Calculated properties

At the optB88-vdW level, Ge3Si7 (I-4m2, tetragonal) shows a hole effective mass (harmonic mean over directions) of 0.191 mₑ.
According to optB88-vdW, PbSiGe2 (P-4m2) has a c33 of 72.36 GPa, a c44 of 33.52 GPa, a Poisson's ratio ν_H in the Hill approximation of 0.261, a longitudinal sound speed in the polycrystalline material of 3.815 km/s, a transverse wave speed c_T in a polycrystalline solid of 2.168 km/s and an elastic Debye temperature θ_D of 237.0 K.